{"formula": "a-InGaZnO4 at a low density of 4.75 g/cm³", "case": "In atom (bonded to 5 O; 3.14 Å from the defect) at an O vacancy holding one H (charge -1; as H on metal; the missing O was bonded to 1 In, 1 Ga and 1 Zn; nearest metals In at 1.7 Å, Zn at 1.8 Å, Ga at 2.3 Å, In at 3.7 Å and In at 4.2 Å)", "xc": "DFT-r2SCAN", "remark": "such values missed their lab check, which had only other elements; a learned potential made the glass; metals trap two of the electrons, and in HSE06 such forms are almost never as stable as charge +1", "quadrupole coupling C_Q of ¹¹⁵In [MHz]": 141, "field-gradient asymmetry η": 0.75}